dissociation of BH2N(C(CH3)(NCH3))(CH3)* into BHN(C(CH3)(NCH3))(CH3)* and H* on Rh(111); harmonic transition-state theory on rev-vdW-DF2 (remark: this method missed its lab check on barriers; a lower, chelated state may have been missed); log10(kf/s⁻¹) at 200 °C: 13.0; log10(kf/s⁻¹) at 300 °C: 13.1; log10(kf/s⁻¹) at 400 °C: 13.1
monoclinic IGZO (P2/m), W(In)-V(Zn) complex, ordered-cation cell, In site, coordination number 6 (O), d_avg = 2.19 Å, M = 1 μB (q = +2), M = 0 μB (q = +1); HISS + one-dimensional multiphonon theory with HSE06 coupling (remark: other routes probably dominate; such values missed their lab check badly, and real capture can be far faster); electron-capture cross section of the +2 charge state at 300 K, direct multiphonon process: 1.8e-21 cm²
N on O's site with added H near the interface of amorphous Al2O3 on amorphous InGa3Zn2O8, 6.3 Å into the amorphous InGa3Zn2O8 from interface 1; HISS (remark: one site in one model; a metastable level in HSE06; the same calculation in HSE06 missed its lab check); (+1/0) charge transition level above the VBM of amorphous InGa3Zn2O8: 1.96 eV
β-phase Si3N4 (0001) surface functionalized with OH at 6.0 groups/nm² and NH at 6.0 groups/nm², etch step (*N)2Si(OH)2 + H2O(g) → (*N)Si(OH)3 + *NH (H2O breaking the Si-N back bond; once the site has reacted with 1 H2O; the site also has a dative bond to *NH2), 1.50 nm² surface cell; rev-vdW-DF2//r2SCAN+rVV10 (remark: r2SCAN+rVV10 missed its lab check on barriers; a higher saddle may lie on the way; includes the relief of any strain from the step before; other bonds change too; the surface is metastable, as it has a lower form); activation energy of the reverse reaction: 2.02 eV
4H-SiC (P63mc), P on C's site next to interstitial C, on the hexagonal site of C, net spin 1 μB at charge 0 and 0 μB at charge -1; HISS + one-dimensional multiphonon theory with HSE06 coupling (remark: such values missed their lab check badly, and real capture can be far faster); electron-capture cross section of the 0 charge state at 300 K, direct multiphonon process: 2.4e-16 cm²
O vacancy near the interface of orthorhombic HfO2(100) on amorphous SiO2, z = 1.9 Å into a-SiO2 (z = 0 at interface 1), bonding neighbors: 2 Si; HSE06 hybrid DFT (remark: one site in one model; a metastable level; this method missed its lab check; includes rebonding); optical (+1 → 0) transition level above the o-HfO2 VBM: 2.40 eV; E_relax after vertical transition (+1 → 0): 1.95 eV; mass-weighted displacement ΔQ between charge states +1 and 0: 3.1 amu^½ Å
bare Cu(100), F atom (bonded to 2 Cu of the surface; one of 2 alike) of reacted F2 (split into 2 × F (on Cu)), coverage 0.99 per nm²; r2SCAN ΔSCF on r2SCAN+rVV10 geometries (remark: its lab check passed, but had no case like this; other products may be lower); BE(F 1s) relative to the Fermi edge with single-line experimental calibration: 682.80 eV
Al (Fm-3m), Y migration by the vacancy mechanism, on Al's site, paired with a vacancy of Al; optB86b-vdW on r2SCAN geometries (remark: not checked against measurements); 3D migration barrier: 0.41 eV; highest transition-state energy among the impurity hops, referenced to the ground-state impurity–vacancy complex: 0.35 eV; vacancy–solute binding energy, positive for attraction: 0.11 eV